Computed values

## VSn$_{3}$O$_{8}$ (space group Immm)
DFT-PBE results
remark: doubtful
hole effective mass (harmonic mean over directions): 2.315 m0